Calculated properties

HNiS₂ (space group Cmcm)
functional: LDA (VWN)
calculated electronic band gap: 0.00 eV